[RPA+ on r2SCAN's orbitals] zinc telluride (ZnTe), interstitial Si (Si_i) diffusion, q=+2 (remark: this method missed its lab check): migration energy E_m for 3D transport = 1.17 eV